We ran r²SCAN on antimony substituting for germanium (SbGe) in Sc4Ge2O (space group I4/mmm) (1 in 10) and found that its substitution energy is -0.21 eV.

We ran PET-OMAD-S+D3(BJ) (machine-learned potential) on Pb substituting for Ga (site 2 of 2) in In3Ga2P4As (space group Cm) (1 in 6) and found that its substitution energy is 1.71 eV.

When arsenic substituting for phosphorus (AsP) in IrPTe (space group Pbca) (1 in 8) is calculated with PET-MAD-S 1.6+D3(BJ) (machine-learned potential), the substitution energy is 0.33 eV.

When bismuth substituting for silicon (BiSi) (9-fold site) in LaNi6Si4 (space group P-6m2) (1 in 12) is calculated with LDA (remark: doubtful: it includes the strain energy of another functional's geometry), the substitution energy is 2.69 eV.